DFT (r2SCAN) run on Ti2Ge3 (Cmce) finished: reflectance (450 nm) = 52 %, reflectance (550 nm) = 53 %, reflectance (633 nm) = 56 %, reflectance (650 nm) = 57 %
DFT (r2SCAN) run on Pd2S3Sr (P41212, no. 92) finished: energy above hull = 97 meV/atom, cohesive energy = 4.18 eV/atom, density = 4.76 g/cm³
r²SCAN+rVV10 run on KHgBr (P4/nmm) finished: states at Fermi level with spin-orbit coupling = 0.10 per eV per atom
r²SCAN+rVV10 shifted to the HSE06 gap run on ZnSeO3·H2O (P21/c, no. 14) finished: refractive index at long wavelengths = 1.80, electronic permittivity = 3.23, refractive index at 589 nm = 1.82, birefringence at long wavelengths = 0.138, birefringence at 589 nm = 0.146, Abbe number = 41
DFT (r2SCAN) run on As2Pd5Y (Immm, no. 71) finished: plasma frequency = 3.15 eV, rms Fermi velocity = 3.52 ×10⁵ m/s, resistivity times mean free path = 18.9 ×10⁻¹⁶ Ω m², lowest plasma frequency = 2.90 eV, highest plasma frequency = 3.28 eV, resistivity times mean free path along best axis = 16.9 ×10⁻¹⁶ Ω m²
DFT (r2SCAN) run on Pt2Cu (Pnma) finished: unscreened plasma energy of free electrons = 5.29 eV, least unscreened plasma energy over polarisations = 3.78 eV, plasmonic quality −ε1/ε2 at 633 nm = 0.85, sunlight absorbed by an opaque piece = 25 %, daylight through a 10 nm film = 22 %, width of hyperbolic range = 0.00 eV
DFT (r2SCAN) run on V5Fe6Sn (Immm) finished: theoretical band gap = 0.00 eV
DFT (r2SCAN) run on LaY2Zr (R3m) finished: unscreened plasma energy of free electrons = 2.75 eV, least unscreened plasma energy over polarisations = 1.73 eV, lowest plasmon = 12.00 eV, plasmonic quality −ε1/ε2 at 633 nm = 0.28, sunlight absorbed by an opaque piece = 37 %, daylight through a 10 nm film = 22 %